Simulation summary

Crystal, System, Theory, Ni–C bond length in the adsorbate [Å], C–O bond length in the adsorbate [Å]
Ni(CO)4/Si-terminated NiSi2(111) with an Cl precoverage of 7.8 nm⁻², 1.15 nm² cell, rev-vdW-DF2, 1.81, 1.15